First-principles data

According to SevenNet-0 (machine-learned potential), CdZnGe₂O₆(001) surface [C2/c, monoclinic] (5.3 Å film) has a surface energy of 1.2 J/m². According to r2SCAN+rVV10, a neutral Zn vacancy (site 1 of 2) in Zn3GaAl12 [P4/mmm] (32-atom cell, from the pure elements) (remark: doubtful: it includes the strain energy of another functional's geometry) has a formation energy of 0.7 eV. At the PBEsol level, a neutral missing zirconium atom (v_Zr) (11-fold site) in Zr₃Ti₄As₄ [Immm, orthorhombic] (33-atom cell) shows a density of states within about 0.4 eV of the Fermi level of 0.735 states/eV per atom. According to HSE06, Cd substituting for Ag in Ag2ZnIn [I4/mmm] (1 in 16) has a substitution energy of 0.3 eV. According to HSE06, MgZnSe₂(010) surface [Pmc2₁, orthorhombic] (7.1 Å film) has a calculated smallest direct gap of 3.324 eV. At the r²SCAN level, CrCo₄Rh₄ [Cm, monoclinic] (remark: doubtful: the cells may be in different spin or electronic states, so their differences needn't come from the stated change) shows a spin polarisation near the Fermi level of -15.90 %, a largest spin moment on one atom of 2.211 μB and an energy of mixing from CrRh8 and CrCo8 in the I4/mmm structure of 36.12 meV/atom. According to r²SCAN, Ag₂Sn₂SiGeSe₈ [C2, monoclinic] (remark: doubtful: the cell and its end members may not have kept one structure) has an energy of mixing from AgSnSiSe4 and AgSnGeSe4 in the I-4 structure of 0.151 meV/atom. According to PBEsol, Hf₃Ru₂Ir(101) surface [P4/mmm, tetragonal] (9.2 Å film) has a work function of 3.7 eV.